1. CH$_3$CH(OH)CH$_2$NCH$_2$(ads) → CH$_3$CH(O)CH$_2$NCH$_2$(ads) + H(ads) on Ni-terminated δ-Ni$_2$Si(100) (axes b < a < c): RPBE//rev-vdW-DF2 (remark: not checked against measurements) reaction energy (each species adsorbed separately) -0.26 eV
2. InGaZnO$_4$ (amorphous, quench rate = 3 K/ps), Ga atom (bonded to 4 O at 1.84 to 1.87 Å), quenched structure 4, no defects: HSE06 on r2SCAN geometries (remark: such values missed their lab check; a learned potential made the glass) quadrupole coupling C_Q of ⁷¹Ga 17.2 MHz
3. reaction AlH3(N(CH3)3)* → AlH2(N(CH3)3)* + H* on Al-terminated RuAl(100) precovered with 2.5 acac per nm², 1.61 nm² cell, acac: acetylacetonate: harmonic transition-state theory on RPBE//rev-vdW-DF2 (remark: may be too fast, as any rise to the separated fragments isn't counted) log10 of the reaction probability per collision from the gas (300 °C, if the layer doesn't block it) -16.3
4. wurtzite gallium mononitride, vacancy–H complex (Va$_{\mathrm{Ga}}$–H$_{\mathrm{i}}$), charge -2, Cs symmetry, local vibrational mode: the 3rd highest of 4, a bend or wag of H across its bond to N: HSE06 at r2SCAN's lattice harmonic wavenumber 1053 cm-1